DFT results

formula & case & functional & remark & lowest H ion impact energy that can deliver the threshold recoil for any residual damage [eV] & lowest He ion impact energy that can deliver the threshold recoil for any residual damage [eV] & lowest B ion impact energy that can deliver the threshold recoil for any residual damage [eV] & lowest F ion impact energy that can deliver the threshold recoil for any residual damage [eV] & lowest Ar ion impact energy that can deliver the threshold recoil for any residual damage [eV] & lowest As ion impact energy that can deliver the threshold recoil for any residual damage [eV] \\
\hline
Si₂N₂O & PKA on the O sublattice, Si2N2O-type structure (a > b > c), 2 Si neighbours, 200 atoms, 0 K, knock-on launched ≈3° from [010], 74° off the nearest bonded-neighbour direction, 1.6 Å impact parameter with the Si atom 0.4 Å ahead & r²SCAN molecular dynamics & this method missed its lab check in oxides; from the kinematics of one head-on collision with a free atom & 80.7 & 28.1 & 18.7 & 18.1 & 22.0 & 31.0 \\
WSe₂ & PKA on the W sublattice, 2H phase, Se coordination 6, 150 atoms, 0 K, r2SCAN+rVV10 a and c, recoil ~3° from the direction of one bond, toward the neighbour, 3° from the nearest bond, polar angle 131° from c, impact parameter 0.1 Å relative to the Se atom 2.5 Å ahead & r²SCAN molecular dynamics & not checked against measurements; from the kinematics of one head-on collision with a free atom & 756 & 197 & 78.2 & 48.3 & 28.0 & 19.9 \\
MoS2 & recoiling S atom, 2H polytype, bonded to 3 Mo, 150-atom cell at 0 K, at r2SCAN+rVV10's lattice, kicked about 3° off the line of one of its bonds, towards that neighbour, 3° from pointing at a bonded neighbour, 47° from the c axis, on a line that passes 0.1 Å from the Mo atom 2.4 Å ahead & r²SCAN molecular dynamics & not checked against measurements; from the kinematics of one head-on collision with a free atom & 200 & 60.0 & 31.4 & 25.4 & 24.0 & 28.2 \\
GaInAs₂ & PKA on the Ga sublattice, CuAu-ordered ZB, knock-on atom with 4 As neighbours, 144-atom box at 0 K, recoil direction [0.32 -1 -0.62], 23° off the nearest bond, undeflected path passing 1.0 Å from the As atom 2.3 Å ahead & r²SCAN molecular dynamics & not checked against measurements; from the kinematics of one head-on collision with a free atom & 422 & 115 & 51.0 & 35.2 & 25.6 & 23.7 \\